Simulation summary

the tantalum tungsten nitride TaW2N3 (P-62c) (+1.2% biaxial strain in the (0001) plane) was studied in DFT (PBE), where its εzz (z normal to the (0001) plane) equals -0.675 %.

A free-standing 2D crystal of NbSeI2 (+1.2% biaxial strain in its plane) was studied in DFT (PBE), where its ionization energy equals 5.19 eV.

Within PBE0@PBE, yttria (P2_1/m) (+1.5% biaxial strain in the (010) plane) is found to have a theoretical Eg of 5.32 eV. In the lab, unstrained Y2O3 (Ia-3) shows a band gap of 5.8 eV.

SnGeSi (C2/m) (-0.5% biaxial strain in the (001) plane) was studied in GFN1-xTB (tight binding), where its volume equals 25.6 Å3/atom.